Calculated properties

formula  space group  theory  remark  energy of mixing from YIr and YCu in the Pm-3m structure [meV/atom]
Y$_{4}$CuIr$_{3}$  Im$\bar{3}$m  r2SCAN+rVV10  doubtful: it includes the strain energy of another functional's geometry  -30.60